Computed values

compound, system, method, remark, result
reaction cyclo[CCCHCHCHCH]* → CHCHCHCCCH* on Si-terminated hexagonal MoSi2(10-11), -, optB88-vdW//rev-vdW-DF2, the same calculation in rev-vdW-DF2 missed its lab check, reaction barrier measured from the adsorbed reactant 1.92 eV
CH₃CHCH(ads) → CH₃CCH(ads) + H(ads) on Si-terminated TaSi₂(10-12), -, r2SCAN+rVV10//rev-vdW-DF2, not checked against measurements, reaction energy with each species adsorbed separately -0.12 eV
amorphous In-Ga-Zn-O (In:Ga:Zn = 1:2:1), "O atom (neighbours Ga at 1.85 Å (which has 4 O), Zn at 1.94 Å (4 O), In at 2.21 Å (6 O); H at 2.11 Å; 2.11 Å from the defect) at interstitial H (charge 0; as H on metal; nearest metals Zn at 1.8 Å, Ga at 2.2 Å, In at 3.2 Å, In at 3.3 Å and Ga at 3.3 Å)", LAK on r2SCAN geometries, a learned potential made the glass; the structure isn't a minimum in HSE06; this form is never the stable one in HSE06, l = 0 component of the spin population in the atom's PAW augmentation sphere 0.010 electrons; p-orbital spin population in the atom's PAW sphere 0.195 electrons
"La,Ce-codoped m-HfO₂ (P21/c), 12.5% La and 6.25% Ce per cation site, compensating V_O on 3.12% of O sites", "stress-free, one quasi-random Hf26La4Ce2O62 cell", DFT-PBEsol, not checked against measurements, mean optical dielectric constant 5.08
"Si0.5Ge0.5(100), with OH on each dimer's Si and H on its Ge, on alternate sides of the row", "band of the Ge-H stretch of GeH bonded to three Si (one mode per cell), 1.2 nm² cell", r2SCAN+rVV10, "not checked against measurements; this method's intensities are noisy on Si and Ge, and weak ones by twofold or more; one random arrangement of the alloy", out-of-plane IR intensity per cell 19 km/mol
hydroxylated m-HfO₂(-111) with terminal and bridging OH coverages of 2.3 and 2.3 nm⁻², "surface Hf atom (bonded to 7 O; 1.6 Å below the adsorbate-free surface's top heavy atom) beside intact adsorbed NMe3, coverage 0.76 per nm²", r2SCAN on r2SCAN+rVV10 geometries, -, "net Bader charge of the hafnium atom in the ground state 2.68 e; net Bader charge of the core-ionized hafnium atom, core-hole charge included 2.82 e"
clean Ru(0001) surface, "reaction Ru(tmm)(CO)3 → C7H5O3Ru* + H* (by C-H scission; Ru(tmm)(CO)3 = tricarbonyl(trimethylenemethane)ruthenium) at a full inhibitor layer of ethanethiol (bound by EtSH → C2H5S* + ½ H2; 6.3 per nm²), 1.57 nm² cell", optB88-vdW//r2SCAN+rVV10, "not checked against measurements; the inhibitors move aside, over an unknown barrier", "ΔE, separated reactants → adsorbed products 1.96 eV"
α-cristobalite SiO₂(101) slab bearing 4.9 single silanols (≡Si-OH) per square nanometer of surface, "band of the torsion of OH bonded to Si (one mode per cell) at the reacting site after the step O-H* + HfCp(NMe2)3 → O-Hf(C5H5)(NMe2)2* + HNMe2, 1.6 nm² cell", r2SCAN+rVV10, such values missed their lab check in r2SCAN+rVV10; the product may have lower forms, ω_harm 1021 cm⁻¹; harmonic vibrational frequency upon H-to-D isotopic substitution 728 cm⁻¹